crystal, space group, case, method, remark, orientationally averaged effective hole mass (harmonic average) [m0]
Lu1 O3 Y1, "P3m1, no. 156", at 10 gigapascals, GGA-PBEsol, doubtful, 0.792
O4 Sc1 Ta1, "P-4m2, no. 115", -, GGA-PBEsol, -, 1.201